At the GGA-PBE level, orthorhombic In<sub>3</sub>AlSb<sub>4</sub> in Pmm2 shows a lattice constant a of 4.613 Å, a lattice constant b of 9.247 Å, a lattice constant c of 6.529 Å, a density of 5.119 g/cm³, a mean distance to the nearest neighbour of 2.787 Å and a mean distance from Sb to its 4 nearest neighbours of 2.829 Å.